Computed values

r2SCAN predicts that KYBeF6 in P21/m has a net spin moment of 0.00 μ_B/atom.

r2SCAN predicts that rock-salt YSb in Fm-3m has a net spin moment of 0.00 μ_B/atom.

r2SCAN+rVV10 predicts that RbKS in F-43m has a net spin moment of 0.00 μ_B/atom.

r2SCAN gives Na2SiO3 in Cmc21 a net spin moment of 0.00 μ_B/atom.

r2SCAN gives YFe8Al4 in I4/mmm a net spin moment of 1.46 μ_B/atom.

r2SCAN predicts that half-Heusler LiInSn has a net spin moment of 0.00 μ_B/atom.

r2SCAN predicts that Ti2CoNi in P4/mmm has a net spin moment of 0.00 μ_B/atom.

r2SCAN predicts that Pd5Au2Sn in I4/mmm has a net spin moment of 0.00 μ_B/atom.